cubic RhAl (rhodium aluminide) (Pm3̄m), substitutional Cr impurity at the Rh site
functional: r²SCAN
Bader charge of Cr: 0.10 e
magnetic moment of Cr: 2.93 μB
relaxation volume: 2.1 Å³
shortest Cr-Al distance: 2.62 Å
shortest Cr-Rh distance: 2.94 Å

ZrSi2 (Cmcm), Cr on Zr's site
functional: r²SCAN
Bader charge of Cr: 0.77 e
magnetic moment of Cr: 2.95 μB
relaxation volume: -6.1 Å³
shortest Cr-Si distance: 2.64 Å

cubic NiSi₂ (nickel disilicide) (Fm3̄m), diffusion of interstitial Cr
functional: r²SCAN
Bader charge of Cr (at the transition state): 0.63 e
magnetic moment of Cr (at the transition state): 3.01 μB
relaxation volume (at the transition state): 17.8 Å³
shortest Cr-Si distance (at the transition state): 2.33 Å
shortest Cr-Ni distance (at the transition state): 2.37 Å